First-principles data

1. CaPdSiN (space group P4/nmm): hybrid DFT (HSE06) bulk modulus B 120 GPa
2. orthorhombic Ag₂GeSe₂Te (space group Imm2, no. 44): DFT-PBEsol bulk modulus B 54 GPa
3. Ba2Mg3Si (space group R-3m): DFT-PBEsol bulk modulus B 32 GPa
4. monoclinic LuScCF₂ (space group C2/m, no. 12): HSE06+D3(BJ) bulk modulus B 68 GPa